Ga3SbAs2 in P3m1, neutral Sb vacancy, 24-atom cell, from the pure elements; r2SCAN (remark: doubtful: it includes the strain energy of another functional's geometry); defect formation energy 2.96 eV
TaNbN2 in P-3m1, neutral Ta vacancy, under +1.2% of biaxial strain in the (0001) plane, 32-atom cell, from the pure elements; PBE; defect formation energy 1.24 eV
Ni3Al4 in P-1, neutral Ni vacancy (8-fold site), 35-atom cell, Al-rich; PET-OMAD-S (machine-learned potential); defect formation energy 0.59 eV
graphite (C) in P63/mmc, neutral C vacancy (site 2 of 2), 36-atom cell, from the pure elements; PBE (remark: doubtful: it includes the strain energy of another functional's geometry); defect formation energy 7.87 eV
SnGe₄STe₄ in Cm, neutral V_Te (site 1 of 4), 30-atom supercell, referenced to the pure elements; PBE; defect formation energy 1.91 eV
LaBeSbO in P4/nmm, neutral Be_Sb, 32-atom supercell, referenced to the pure elements; PBE; defect formation energy 2.61 eV
MgGeN₂ in R3̄m, neutral V_N, 28-atom supercell, referenced to the pure elements; PBE+D3(BJ) (remark: doubtful: it includes the strain energy of another functional's geometry); defect formation energy 3.68 eV
GaGeTe, neutral V_Te in a sheet, 24-atom supercell, referenced to the pure elements; PET-OMat-S (machine-learned potential); defect formation energy 2.40 eV
Co₂Al in P3̄m1, neutral V_Co (next to 8 Co), supercell of 36 atoms, under aluminum-rich conditions; LDA (remark: doubtful: it includes the strain energy of another functional's geometry); defect formation energy 1.20 eV
InBAs2 in P3m1, neutral As vacancy (3-fold site), 36-atom cell, from the pure elements; LDA (remark: doubtful: it includes the strain energy of another functional's geometry); defect formation energy -0.41 eV
RbAlSiO₄ in P6₃, neutral V_Rb, 42-atom supercell, referenced to the pure elements; PBE; defect formation energy 4.59 eV
Na₃Cl₂Br in I4/mmm, neutral V_Na (next to 4 Br and 2 Cl), 30-atom supercell, referenced to the pure elements; PBEsol; defect formation energy 4.52 eV
MgCdSn₂O₆ in R3, neutral V_Cd, 40-atom supercell, referenced to the pure elements; MACE-MPA-0 (machine-learned potential); defect formation energy 4.31 eV
Si₂CGe in Cm, neutral V_C (site 1 of 3), 36-atom supercell, referenced to the pure elements; SevenNet-l3i5 (machine-learned potential) (remark: doubtful: it relaxed to a cell whose proportions differ from the given one's by over 8%); defect formation energy 0.26 eV
ordered Al₀.₅Ga₀.₅N in P4̄m2, neutral V_N (next to 2 Al and 2 Ga), 32-atom supercell, referenced to the pure elements; PBE (remark: doubtful: it includes the strain energy of another functional's geometry); defect formation energy 4.28 eV
Mo2STe3 in P3m1, neutral S interstitial, 24-atom cell, from the pure elements; rev-vdW-DF2; defect formation energy 1.57 eV
CuGaSSe in Cc, neutral S_Se, in-plane biaxial strain of +0.75%, (001)-oriented ({001} in the tetragonal setting), supercell size 32 atoms, elemental reference states; WC (remark: doubtful: it includes the strain energy of another functional's geometry); defect formation energy -0.14 eV
ZrGeTe4 in Cmc21, neutral Ge-on-Zr antisite, 36-atom cell, from the pure elements; MACE-MPA-0 (machine-learned potential); defect formation energy 3.27 eV
2H-SiC, neutral V_Si, supercell of 36 atoms, under silicon-rich conditions; PBE+D3(BJ) (remark: doubtful: it includes the strain energy of another functional's geometry); defect formation energy 7.78 eV
cubic BaZrO3 in Pm-3m, neutral Ba vacancy, 40-atom cell, from the pure elements; PET-OMat-S (machine-learned potential); defect formation energy 7.90 eV
β-Ge3N4 in P63/m, neutral N vacancy (site 1 of 2), 28-atom cell, Ge-rich; LDA (remark: doubtful: it includes the strain energy of another functional's geometry); defect formation energy 2.63 eV
Mg₅ZnO₆ in Amm2, neutral V_Mg (site 2 of 5), 48-atom supercell, referenced to the pure elements; PBEsol; defect formation energy 8.10 eV
AuCu3-type ScIn₃, neutral V_Sc, supercell of 32 atoms, under scandium-rich conditions; PBEsol; defect formation energy 1.82 eV
Sr2Sc2CAs2 in P-6m2, neutral Sc vacancy (3-fold site), 28-atom cell, from the pure elements; PET-MAD-S 1.6 (machine-learned potential) (remark: doubtful: the cell, or its vacuum, may be too small for this result); defect formation energy 0.64 eV
ordered Hf₀.₅Zr₀.₅S₂ in P3̄m1, neutral Oᵢ, +1.5% biaxial (0001) strain, 24-atom supercell, elemental reference states; PBE+D3(BJ); defect formation energy -1.30 eV
PdSeS in P21/c, neutral H interstitial, 24-atom cell, from the pure elements; rVV10; defect formation energy 0.60 eV
GeSi₁₁ in P3m1, neutral Geᵢ, supercell of 48 atoms, under silicon-rich conditions; PW91 (remark: doubtful: it includes the strain energy of another functional's geometry); defect formation energy 2.68 eV
HfTiN₂Cl₂ in Pmm2, neutral V_N (site 1 of 2), 24-atom supercell, referenced to the pure elements; PBEsol (remark: doubtful: it includes the strain energy of another functional's geometry); defect formation energy 3.53 eV
B-type Y₂O₃, neutral V_O (site 3 of 5), supercell of 30 atoms, under oxygen-rich conditions; r2SCAN (remark: doubtful: it includes the strain energy of another functional's geometry); defect formation energy 6.85 eV
InAlAsSb in Pmm2, neutral Alᵢ, 32-atom supercell, referenced to the pure elements; PBE+D3(BJ) (remark: doubtful: it includes the strain energy of another functional's geometry); defect formation energy 2.17 eV
SnSi₁₃ in R3, neutral Xeᵢ, supercell of 42 atoms, under silicon-rich conditions; r2SCAN; defect formation energy 7.83 eV
w-BN, neutral Bᵢ, supercell of 48 atoms, under nitrogen-rich conditions; LDA (remark: doubtful: it includes the strain energy of another functional's geometry); defect formation energy 15.20 eV